Task: estimate the LDA result for Hf2N2O in I4/mmm.
Answer: volume 16.8 Å³/atom

Task: estimate the PET-OMAD-S (machine-learned potential) result for TiSe2 in Fd-3m.
Answer: formation energy -1.12 eV/atom

Q: What does BEEF-vdW give for ordered In0.5Ga0.25Al0.25P in P-4m2?
A: The volume is 23.6 Å³/atom.

Q: What does rVV10 give for chromium gallium sulfide (CrGa2S4) in P-3m1 (ε_biax = +0.75% in the (0001) plane)?
A: The lowest optical phonon at the zone centre (negative if imaginary) is 27.30 cm⁻¹.

Task: estimate the MS-PBEl result for CaGa2B2O7 in R32 (remark: doubtful: it includes the strain energy of another functional's geometry).
Answer: formation energy -2.31 eV/atom

Q: What does BLYP give for AgInSn2 in P4/mmm?
A: The density of states within about 0.2 eV of the Fermi level is 0.415 states/eV per atom and the mean Fermi velocity is 9.200 10⁵ m/s.

Task: estimate the PBEsol+D3 result for Ca4BiTe2Br in I4/mmm.
Answer: shear modulus (Hill average) 25.30 GPa, Young's modulus (Hill average) 62.91 GPa, elastic constant C11 101.3 GPa, elastic constant C12 13.87 GPa and elastic constant C13 13.18 GPa

Task: estimate the HSE06 result for gallium aluminum phosphide (Ga2AlP3) in I-4m2 (at 1.5 GPa).
Answer: calculated band gap 2.26 eV

Task: estimate the LDA result for the Rh-Cu compound RhCu4 in C2/m.
Answer: density of states within about 0.4 eV of the Fermi level 0.588 states/eV per atom

Q: What does r2SCAN give for ZrIr2Zn in P4/mmm?
A: The density of states within about 0.2 eV of the Fermi level is 0.216 states/eV per atom and the mean Fermi velocity is 6.000 10⁵ m/s.

Task: estimate the PBEsol result for the Hf-Nb compound HfNb5 in Cmmm (using the TaNb5 cell parameters).
Answer: lowest optical phonon at the zone centre (negative if imaginary) 98.66 cm⁻¹

Task: estimate the HSE06 result for Li3Au3H4F2 in Cm.
Answer: density 7.663 g/cm³, mean distance to the nearest neighbour 1.729 Å, lattice constant a 5.600 Å, lattice constant b 9.534 Å, lattice constant c 5.596 Å and β of the conventional cell 108.5 °

Task: estimate the MACE-MPA-0 (machine-learned potential) result for Pd3PtSn4 in Pm.
Answer: formation energy -0.53 eV/atom

Task: estimate the SCAN+rVV10 result for LiNbSe3 in R3c.
Answer: volume 22.1 Å³/atom

Q: What does LDA give for CaGeCl4 in C2/m?
A: The highest zone-centre vibration of the computed cell is 296.1 cm⁻¹.

Task: estimate the DD-RSH-CAM result for ZnAl2GeN4 in I-42m.
Answer: calculated smallest direct gap 4.950 eV